r2SCAN+U run on Mn3(PO4)2 (P21/c), (10-2) surface, ending in O over MnO, from the bulk band edges finished: CBM depth below vacuum = 3.0 eV
r2SCAN with HSE06 band edges run on Cu2HgSiTe2S2 (C2), point defect Eu_{Hg}, in the growth that favours it most finished: ΔE_f(q = +1) with the Fermi energy at the VBM = 0.83 eV, ΔE_f(q = 0) with the Fermi energy at the VBM = 0.70 eV, ΔE_f(q = -1) with the Fermi energy at the VBM = 2.36 eV